the thermal ALD cycle MoO₂F₂ / purge / SiH(CH₃)₃ / purge for Mo on Mo(110) (doses: 10 Pa for 2 s then 100 Pa for 10 s, with 5 s purges) was studied in a mean-field microkinetic model on optB88-vdW//rev-vdW-DF2 (worse than guessing on published processes) (remark: this model missed its lab check; some by-products' volatility is assumed; saturation is unsure, as dense layers rebuild the surface; no growth of Mo, with solid C favoured; that may be false, as this functional puts deposition too far uphill), where its net Mo gain per ALD cycle at a substrate temperature of 200 °C equals 0.00 atoms/nm² and its net Mo gain per ALD cycle at a substrate temperature of 300 °C equals 0.00 atoms/nm².